formula  case  theory  remark  result
a-Al3O3N  one triplet O2 molecule, at one cell's bottleneck, centred 1.08 Å from the nearest atom of the undisturbed glass, closest contact O to Al 2.01 Å  r2SCAN on r2SCAN+rVV10 geometries  not checked against measurements; a learned potential made the glass; bonds of the glass change; the search can miss sites where the gas takes an electron or reacts; for the intact gas, which may also react with the glass; the gas is partly an ion, which semilocal DFT favours; some of the gas's spin passes to the glass; the barrier is only a lower bound for its path  permeation barrier (highest point on the lowest-barrier path through the glass, relative to the free gas) 3.86 eV; migration barrier from the lowest-energy site to the highest saddle point on the most favorable path through the glass 1.77 eV
borophosphosilicate glass with three B and two P to 14 Si (modelled as Si28B6P4O75)  one NO molecule, at one cell's bottleneck, in a ring of 7 Si, 1 B, 1 P and 9 O atoms, centred 2.21 Å from the nearest atom of the undisturbed glass, closest contact N to B 2.52 Å  rev-vdW-DF2 on r2SCAN+rVV10 geometries  not checked against measurements; the glass is a bond-switching model; the search can miss sites where the gas takes an electron or reacts  permeation barrier (highest point on the lowest-barrier path through the glass, relative to the free gas) 0.52 eV; migration barrier from the lowest-energy site to the highest saddle point on the most favorable path through the glass 0.81 eV
a-SnO2  one Kr atom, at one cell's bottleneck, in a ring of 5 Sn and 5 O atoms, centred 1.64 Å from the nearest atom of the undisturbed glass, closest contact Kr to O 2.59 Å  rev-vdW-DF2 on r2SCAN+rVV10 geometries  not checked against measurements; a learned potential made the glass; bonds of the glass change  permeation barrier (highest point on the lowest-barrier path through the glass, relative to the free gas) 4.85 eV; migration barrier from the lowest-energy site to the highest saddle point on the most favorable path through the glass 3.17 eV
a-Sc2O3  one Ar atom  r2SCAN on r2SCAN+rVV10 geometries  not checked against measurements; a learned potential made the glass; in some cells a lower path may be missing, or what the saddle joins is unconfirmed, or the top is approximate, as no saddle converged, or the gas only turns or shifts at the saddle  median permeation barrier over 5 cells (highest point on the lowest-barrier path through the glass, relative to the free gas) 5.15 eV; median percolation barrier for diffusion through 5 glass cells, each measured from its deepest site 3.19 eV
a-GeS2  one Cl2 molecule, at one cell's bottleneck, centred 2.29 Å from the nearest atom of the undisturbed glass, closest contact Cl to S 2.82 Å  PBE0-D3(BJ) on r2SCAN+rVV10 geometries  not checked against measurements; a learned potential made the glass; for the intact gas, which may also react with the glass  permeation barrier (highest point on the lowest-barrier path through the glass, relative to the free gas) 0.95 eV; migration barrier from the lowest-energy site to the highest saddle point on the most favorable path through the glass 1.46 eV
a-As2Se3  one H2 molecule, at one cell's bottleneck, centred 2.31 Å from the nearest atom of the undisturbed glass, closest contact H to Se 2.45 Å  r2SCAN+rVV10  not checked against measurements; a learned potential made the glass; a lower path may be missing  permeation barrier (highest point on the lowest-barrier path through the glass, relative to the free gas) 0.52 eV; migration barrier from the lowest-energy site to the highest saddle point on the most favorable path through the glass 0.59 eV; zero-point energy correction to the permeation barrier 0.09 eV
amorphous GeSe2  one He atom, at one cell's bottleneck, in a ring of 10 Ge and 10 Se atoms, centred 2.5 Å from the nearest atom of the undisturbed glass, closest contact He to Se 2.70 Å  PBE0-D3(BJ) on r2SCAN+rVV10 geometries  not checked against measurements; a learned potential made the glass  permeation barrier (highest point on the lowest-barrier path through the glass, relative to the free gas) 0.17 eV; migration barrier from the lowest-energy site to the highest saddle point on the most favorable path through the glass 0.21 eV
a-MgAl2O4  one Ne atom, at one cell's bottleneck, in a ring of 5 Al, 1 Mg and 6 O atoms, centred 1.8 Å from the nearest atom of the undisturbed glass, closest contact Ne to Mg 2.08 Å  PBE0-D3(BJ) on r2SCAN+rVV10 geometries  not checked against measurements; a learned potential made the glass  permeation barrier (highest point on the lowest-barrier path through the glass, relative to the free gas) 2.22 eV; migration barrier from the lowest-energy site to the highest saddle point on the most favorable path through the glass 2.11 eV
a-WO3  one H2 molecule, at one cell's bottleneck, centred 3.17 Å from the nearest atom of the undisturbed glass, closest contact H to O 3.09 Å  r2SCAN+rVV10  not checked against measurements; a learned potential made the glass; its cells are open ones, with large voids; a lower path may be missing; the top is approximate, as no saddle converged  permeation barrier (highest point on the lowest-barrier path through the glass, relative to the free gas) -0.05 eV; migration barrier from the lowest-energy site to the highest saddle point on the most favorable path through the glass 0.08 eV; zero-point energy correction to the permeation barrier 0.03 eV
hydrogenated amorphous silicon, with 10% H (modelled as H12Si108)  one Xe atom  PBE0-D3(BJ) on r2SCAN+rVV10 geometries  not checked against measurements; a learned potential made the glass; in some cells what the saddle joins is unconfirmed, or the barrier is only a lower bound for its path, or another electronic state may be lower, or a lower path may be missing, or one of the path's saddles is unconfirmed, so the barrier may be too low  median permeation barrier over 5 cells (highest point on the lowest-barrier path through the glass, relative to the free gas) 5.73 eV; median percolation barrier for diffusion through 5 glass cells, each measured from its deepest site 5.73 eV
ordinary-density a-SiO2 constructed with a bond-switching algorithm  one HCl molecule, at one cell's bottleneck, in a ring of 7 Si and 7 O atoms, centred 2.13 Å from the nearest atom of the undisturbed glass, closest contact H to O 1.65 Å  PBE0-D3(BJ) on r2SCAN+rVV10 geometries  not checked against measurements; the glass is a bond-switching model  permeation barrier (highest point on the lowest-barrier path through the glass, relative to the free gas) 1.42 eV; migration barrier from the lowest-energy site to the highest saddle point on the most favorable path through the glass 1.88 eV
a-Ta2O5  one triplet O2 molecule, at one cell's bottleneck, in a ring of 6 Ta and 6 O atoms, centred 1.22 Å from the nearest atom of the undisturbed glass, closest contact O to O 2.34 Å  r2SCAN on r2SCAN+rVV10 geometries  not checked against measurements; a learned potential made the glass; bonds of the glass change; the search can miss sites where the gas takes an electron or reacts  permeation barrier (highest point on the lowest-barrier path through the glass, relative to the free gas) 2.80 eV; migration barrier from the lowest-energy site to the highest saddle point on the most favorable path through the glass 2.88 eV
a-InGaZnO4  one Kr atom, at one cell's bottleneck, centred 1.62 Å from the nearest atom of the undisturbed glass, closest contact Kr to Zn 2.59 Å  r2SCAN on r2SCAN+rVV10 geometries  not checked against measurements; a learned potential made the glass; bonds of the glass change; a lower path may be missing  permeation barrier (highest point on the lowest-barrier path through the glass, relative to the free gas) 4.83 eV; migration barrier from the lowest-energy site to the highest saddle point on the most favorable path through the glass 2.59 eV
hydrogenated amorphous silicon nitride (SiN:H) with 20% H (modelled as Si44N62H26)  one N2 molecule, at one cell's bottleneck, in a ring of 10 Si and 10 N atoms, centred 1.68 Å from the nearest atom of the undisturbed glass, closest contact N to H 2.06 Å  PBE0-D3(BJ) on r2SCAN+rVV10 geometries  not checked against measurements; the glass is a bond-switching model; for the intact gas, which may also react with the glass  permeation barrier (highest point on the lowest-barrier path through the glass, relative to the free gas) 1.09 eV; migration barrier from the lowest-energy site to the highest saddle point on the most favorable path through the glass 1.49 eV
amorphous HfAl2O5  one Ne atom  r2SCAN on r2SCAN+rVV10 geometries  not checked against measurements; a learned potential made the glass; in some cells the top is approximate, as no saddle converged, or what the saddle joins is unconfirmed, or the barrier is only a lower bound for its path  median permeation barrier over 5 cells (highest point on the lowest-barrier path through the glass, relative to the free gas) 2.99 eV; median percolation barrier for diffusion through 5 glass cells, each measured from its deepest site 2.36 eV
a-CaMgSi2O6  one H2O molecule, at one cell's bottleneck, centred 1.51 Å from the nearest atom of the undisturbed glass, closest contact H to O 1.24 Å  r2SCAN+rVV10  not checked against measurements; a learned potential made the glass; bonds of the glass change; for the intact gas, which may also react with the glass; the gas reacts beyond the saddle; a lower path may be missing  permeation barrier (highest point on the lowest-barrier path through the glass, relative to the free gas) 0.69 eV; migration barrier from the lowest-energy site to the highest saddle point on the most favorable path through the glass 1.97 eV; zero-point energy correction to the permeation barrier 0.08 eV